## Hf2Se (P63/mmc)
r²SCAN results
average DOS within approximately ±0.2 eV of the Fermi level: 0.355 states/eV per atom
directionally averaged bare plasma frequency: 2.228 eV
basal-plane Drude plasma energy ħω_p: 2.511 eV
intraband plasma energy for polarisation parallel to the c axis: 1.512 eV
orientation-averaged ρλ product: 33.96 10⁻¹⁶ Ω m²
(ρλ)_ab: 28.27 10⁻¹⁶ Ω m²

## RuB (P-6m2)
r²SCAN results
average DOS within approximately ±0.2 eV of the Fermi level: 0.260 states/eV per atom
Fermi-surface average of v$_F$: 7.009 10⁵ m/s
directionally averaged bare plasma frequency: 5.989 eV
basal-plane Drude plasma energy ħω_p: 6.834 eV
intraband plasma energy for polarisation parallel to the c axis: 3.766 eV
orientation-averaged ρλ product: 10.30 10⁻¹⁶ Ω m²